When SiBr₂I₂* on Si-terminated t-MoSi₂(112) is calculated with rev-vdW-DF2 (remark: this method missed its lab check on binding energies; an adsorbate has partly split), the free energy of adsorption with harmonic vibrational contributions at 200 °C and 10 Pa is -0.57 eV, the free energy of adsorption with harmonic vibrational contributions at 300 °C and 10 Pa is -0.32 eV and the free energy of adsorption with harmonic vibrational contributions at 400 °C and 10 Pa is -0.06 eV.
When CH3NH2 adsorbed on Mo(321) is calculated with optB88-vdW//rev-vdW-DF2 (remark: the same calculation in rev-vdW-DF2 missed its lab check on binding energies), the free energy of adsorption with harmonic vibrational contributions at 200 °C and 10 Pa is -0.17 eV, the free energy of adsorption with harmonic vibrational contributions at 300 °C and 10 Pa is 0.06 eV and the free energy of adsorption with harmonic vibrational contributions at 400 °C and 10 Pa is 0.30 eV.
When HBr on the (110) surface of tungsten is calculated with rev-vdW-DF2 (remark: this method missed its lab check on binding energies), the free energy of adsorption with harmonic vibrational contributions at 200 °C and 10 Pa is 0.58 eV, the free energy of adsorption with harmonic vibrational contributions at 300 °C and 10 Pa is 0.78 eV and the free energy of adsorption with harmonic vibrational contributions at 400 °C and 10 Pa is 0.99 eV.
We ran rev-vdW-DF2 on CH3CH2CH2CH3 adsorbed on Ru(10-11) (remark: this method missed its lab check on binding energies) and found that its free energy of adsorption with harmonic vibrational contributions at 200 °C and 10 Pa is 0.53 eV, its free energy of adsorption with harmonic vibrational contributions at 300 °C and 10 Pa is 0.76 eV and its free energy of adsorption with harmonic vibrational contributions at 400 °C and 10 Pa is 0.99 eV.
When MeCpH adsorbed on Ir(211) (MeCpH: 1-methylcyclopentadiene) is calculated with rev-vdW-DF2 (remark: this method missed its lab check on binding energies), the free energy of adsorption with harmonic vibrational contributions at 200 °C and 10 Pa is -1.93 eV, the free energy of adsorption with harmonic vibrational contributions at 300 °C and 10 Pa is -1.63 eV and the free energy of adsorption with harmonic vibrational contributions at 400 °C and 10 Pa is -1.34 eV.
When CH3CCC(CH3)O adsorbed on Ru/Si-terminated CsCl-type RuSi(110) is calculated with RPBE//rev-vdW-DF2 (remark: the same calculation in rev-vdW-DF2 missed its lab check on binding energies), the free energy of adsorption with harmonic vibrational contributions at 200 °C and 10 Pa is 0.50 eV, the free energy of adsorption with harmonic vibrational contributions at 300 °C and 10 Pa is 0.83 eV and the free energy of adsorption with harmonic vibrational contributions at 400 °C and 10 Pa is 1.15 eV.
When Al(N(CH₃)₂)3 adsorbed on a (100)-oriented, aluminum-terminated RuAl substrate is calculated with optB88-vdW//rev-vdW-DF2 (remark: the same calculation in rev-vdW-DF2 missed its lab check on binding energies), the free energy of adsorption with harmonic vibrational contributions at 200 °C and 10 Pa is -1.48 eV, the free energy of adsorption with harmonic vibrational contributions at 300 °C and 10 Pa is -1.15 eV and the free energy of adsorption with harmonic vibrational contributions at 400 °C and 10 Pa is -0.84 eV.
We ran r²SCAN+rVV10//rev-vdW-DF2 on Si₃H₈* on NiSi(010) (Ni/Si termination, cell with b < a < c) (remark: the same calculation in rev-vdW-DF2 missed its lab check on binding energies; an adsorbate has partly split; some starts fell apart, so it may be short-lived) and found that its free energy of adsorption with harmonic vibrational contributions at 200 °C and 10 Pa is -0.48 eV, its free energy of adsorption with harmonic vibrational contributions at 300 °C and 10 Pa is -0.19 eV and its free energy of adsorption with harmonic vibrational contributions at 400 °C and 10 Pa is 0.10 eV.
When ScBr₃ on the Al/Sc-terminated (111) surface of Al₃Sc is calculated with r²SCAN+rVV10//rev-vdW-DF2 (remark: the same calculation in rev-vdW-DF2 missed its lab check on binding energies), the free energy of adsorption with harmonic vibrational contributions at 200 °C and 10 Pa is -1.97 eV, the free energy of adsorption with harmonic vibrational contributions at 300 °C and 10 Pa is -1.70 eV and the free energy of adsorption with harmonic vibrational contributions at 400 °C and 10 Pa is -1.43 eV.
When the AlH₂(acac) adsorbate on Ni(111) (acac: acetylacetonate) is calculated with r²SCAN+rVV10//rev-vdW-DF2 (remark: the same calculation in rev-vdW-DF2 missed its lab check on binding energies; a bond is so stretched that an adsorbate may be little more than its pieces; a pose with a barely broken bond is lower; some starts fell apart, so it may be short-lived), the free energy of adsorption with harmonic vibrational contributions at 200 °C and 10 Pa is -1.09 eV, the free energy of adsorption with harmonic vibrational contributions at 300 °C and 10 Pa is -0.79 eV and the free energy of adsorption with harmonic vibrational contributions at 400 °C and 10 Pa is -0.49 eV.
We ran optB88-vdW//rev-vdW-DF2 on CH3CH(CH3)CH3 adsorbed on Al-terminated Al3Ti(110) (remark: the same calculation in rev-vdW-DF2 missed its lab check on binding energies) and found that its free energy of adsorption with harmonic vibrational contributions at 200 °C and 10 Pa is 0.67 eV, its free energy of adsorption with harmonic vibrational contributions at 300 °C and 10 Pa is 0.89 eV and its free energy of adsorption with harmonic vibrational contributions at 400 °C and 10 Pa is 1.10 eV.
We ran RPBE//rev-vdW-DF2 on CH₃CCH on the (211) surface of rhodium (remark: the same calculation in rev-vdW-DF2 missed its lab check on binding energies) and found that its free energy of adsorption with harmonic vibrational contributions at 200 °C and 10 Pa is -0.62 eV, its free energy of adsorption with harmonic vibrational contributions at 300 °C and 10 Pa is -0.35 eV and its free energy of adsorption with harmonic vibrational contributions at 400 °C and 10 Pa is -0.08 eV.